First-principles data

Within DFT (PBEsol), PdCu4Ag (space group F-43m, cubic) is found to have a ΔHf of 0.0 eV atom⁻¹.